[r2SCAN] ferroelectric orthorhombic hafnium(IV) oxide, nearest-neighbor N_{O}–Al_{Hf} pair, lowest-energy structure taken separately for each charge (remark: the supercell may bias an open shell's anisotropy; not checked against measurements): ∂E^f/∂ε_biax, (001) plane, tensile ε > 0, q = +1, EF = VBM = -6 meV/%, formation energy strain slope, uniaxial tension ∥ [100], q = +1, EF − E_VBM = 0 = 4 meV/%